We ran rev-vdW-DF2 on h-BN (-2.4% axial strain in the [1-100] direction) (remark: doubtful) and found that its harmonic mean of the directional hole effective masses is 1.138 m_e.